Calculated properties

Co₂NiSi₆ (cobalt nickel silicide) (space group P-3m1, #164) by LDA => lattice constant a 3.739 Å, lattice constant c 9.219 Å, density 5.133 g/cm³, mean distance to the nearest neighbour 2.274 Å, shortest distance between two atoms 2.255 Å
W₄Ni₃ intermetallic (space group Fmm2, #42), W-site Mn (Mn_{W}) (site 4 of 4), 6.25% Mn-doped by PBE => lattice constant a 3.399 Å, lattice constant b 4.101 Å, lattice constant c 27.78 Å, mean distance from the doped site to its 12 nearest neighbours 2.744 Å, change in volume per atom -1.039 %
Pt2Ni3 (space group C2/m) by PBEsol => lattice constant a 8.120 Å, lattice constant b 3.686 Å, lattice constant c 5.758 Å, density 15.18 g/cm³, mean distance to the nearest neighbour 2.535 Å, β of the conventional cell 134.0 °
Ti₃IrSi₄ (titanium iridium silicide) (space group Pm, #6), Si-site Ge (Ge_{Si}) (site 2 of 4), 12.5% Ge-doped by PBEsol => lattice constant a 4.930 Å, lattice constant b 3.781 Å, lattice constant c 6.152 Å, mean distance from the doped site to its 9 nearest neighbours 2.606 Å, change in volume per atom 1.277 %
Hf4ZrS10 (space group C2/m) by PBE+D3(BJ) => lattice constant a 22.00 Å, lattice constant b 3.613 Å, lattice constant c 8.498 Å, density 5.754 g/cm³, mean distance to the nearest neighbour 2.541 Å, β of the conventional cell 105.9 °
InAuAl₂P₄ (indium gold aluminum phosphide) (space group Pmm2, #25) by PBEsol => lattice constant a 3.890 Å, lattice constant b 7.614 Å, lattice constant c 5.835 Å
C1 N1 Ti2 (space group R-3m, #166), N-site O (O_{N}), 14.3% O-doped by PBE => lattice constant a 3.032 Å, lattice constant c 14.93 Å, mean distance from the doped site to its 6 nearest neighbours 2.212 Å, change in volume per atom 0.309 %
TaP (space group P-6m2) by PBE => lattice constant a 3.319 Å, lattice constant c 3.338 Å
TiMo2ReS8 (space group Pmm2), P substituting for S (next to 2 Mo and 1 Ti), 1 in 16 by PBE+D3(BJ) => lattice constant a 3.174 Å, lattice constant b 11.64 Å, lattice constant c 5.521 Å, mean distance from the doped site to its 3 nearest neighbours 2.435 Å, change in volume per atom -0.597 %
cubic InN by r2SCAN => lattice constant a 5.004 Å, density 6.828 g/cm³, mean distance to the nearest neighbour 2.167 Å, shortest distance between two atoms 2.167 Å [measured: a = 4.98 Å (cubic, 300 K), density 6.97 g/cm³ (cubic, X-ray)]
HfSnO₄ (hafnium tin oxide) (space group P2₁/c, #14) by PBE => lattice constant a 5.832 Å, lattice constant b 4.838 Å, lattice constant c 5.817 Å, density 7.896 g/cm³, mean distance to the nearest neighbour 2.086 Å, β of the conventional cell 112.3 °
ordered InTe₀.₂₅Se₀.₅S₀.₂₅ (space group P3m1, #156) by PBE+D3(BJ) => lattice constant a 4.070 Å, lattice constant c 16.81 Å
Ba1 O6 Sb1 Ta1 (space group P312, #149) by PBEsol => lattice constant a 5.373 Å, lattice constant c 5.690 Å
Ni₃Fe intermetallic, (111)-oriented slab, around 8 Å in thickness by PBEsol => lattice constant a 4.933 Å, mean distance to the nearest neighbour 2.414 Å, height between the outermost atoms 5.972 Å
Ta₃WC₂ (tantalum tungsten carbide) (space group P3m1, #156) by PBEsol => lattice constant a 3.087 Å, lattice constant c 9.659 Å
Ag₃NbSe₄ (silver niobium selenide) (space group P-43m, #215), Se-site Sb (Sb_{Se}), 1 out of 16 by r2SCAN => lattice constant a 6.203 Å, mean distance from the doped site to its 4 nearest neighbours 2.717 Å, change in volume per atom 0.290 %
antifluorite Li₂O by PBE => lattice constant a 4.626 Å, density 2.004 g/cm³, mean distance to the nearest neighbour 2.003 Å, shortest distance between two atoms 2.003 Å [measured: a = 4.628 Å (antifluorite), density 2.01 g/cm³ (288 to 293 K)]
ordered NaMg₀.₅Zn₀.₅As (space group P-4m2, #115), Zn-site Al (Al_{Zn}), -2% biaxial strain in the (001) plane, 1/4 doping by PBEsol => lattice constant a 4.138 Å, lattice constant c 7.266 Å, mean distance from the doped site to its 8 nearest neighbours 2.775 Å, change in volume per atom 0.929 %
Al3 As1 Bi1 Sb1 (space group P3m1, #156) by r2SCAN => lattice constant a 4.294 Å, lattice constant c 10.53 Å
ordered MgS₀.₅Se₀.₅ (space group P3m1, #156) by PBE => lattice constant a 4.138 Å, lattice constant c 13.44 Å, density 2.660 g/cm³, mean distance to the nearest neighbour 2.505 Å, shortest distance between two atoms 2.461 Å
In1 O8 Si2 Ta1 (space group I-4m2, #119), In-site Pb (Pb_{In}), 1 out of 4 by PBE => lattice constant a 6.641 Å, lattice constant c 6.022 Å, mean distance from the doped site to its 8 nearest neighbours 2.350 Å, change in volume per atom 1.728 %
ordered Cd₀.₅Zn₀.₅Te (space group P-4m2, #115), Cd-site Sb (Sb_{Cd}), 1 out of 8 by PBE => lattice constant a 4.511 Å, lattice constant c 6.549 Å, mean distance from the doped site to its 4 nearest neighbours 3.016 Å, change in volume per atom 1.997 %
Cr3 Li2 O8 Te1 (space group R-3m, #166), Cr-site W (W_{Cr}), 1 out of 6 by PBEsol => lattice constant a 5.883 Å, lattice constant c 15.66 Å, mean distance from the doped site to its 6 nearest neighbours 1.990 Å, change in volume per atom 3.429 %
Mg2TiSiO6 (space group R3), Bi substituting for Si, 1 in 4 by PBEsol => lattice constant a 5.021 Å, lattice constant c 13.76 Å, mean distance from the doped site to its 6 nearest neighbours 2.184 Å, change in volume per atom 5.596 %